{"compound": "Si", "system": "complex of C in an interstitial position and substitutional B, charge 0, spin 1/2, about C2v symmetry, nucleus: Si with 1 B at 2.04 Å and 3 Si at 2.34 to 2.39 Å, 2.97 Å from the atom with the most spin, mean of 2 alike", "method": "DD-PBE0 on HSE06 geometries", "remark": "the isotropic part lacks core polarization", "²⁹Si isotropic hf coupling (A_xx + A_yy + A_zz)/3 [MHz]": -121, "anisotropic HF interaction constant b for ²⁹Si (defined by A∥ = a + 2b) [MHz]": -7.61}